First-principles data

HSE06 predicts that the (001) surface of La2HfZrPt2 (Ibam) (7.0 Å film) has an electron work function of 3.08 eV.

LDA gives a sheet of SbAsO3 (P2_1/c) (1L) an ionization potential (IP) of 6.21 eV.

r2SCAN predicts that TiV7 (R-3m) has a density of states N(E) averaged over approximately E_F ± 0.4 eV of 1.640 states/eV per atom.

PBEsol gives the (10-10) Rh2Pt7 surface (P-31m) (4.1 Å thin film) a density of states N(E) averaged over approximately E_F ± 0.2 eV of 2.613 states/eV per atom.